{"compound": "cassiterite (SnO₂)", "system": "Mg substitutional on Sn, charge 0, spin 1, about C2v symmetry", "method": "PBEsol on HSE06 geometries", "remark": "not a gapped ground state in this method", "total magnesium spin population [electrons]": -0.01, "total oxygen spin population [electrons]": 2.05, "total tin spin population [electrons]": -0.05}